{"compound": "RhSi", "space_group": "Pnma", "system": "suspended 0.94 nm diameter [100]-oriented nanowire, 28 atoms per unit cell, composition Rh14Si14", "method": "r²SCAN", "remark": "this method missed its lab check on elements' work functions; partly reconstructed from the ideal cut", "work function Φ [eV]": 4.66}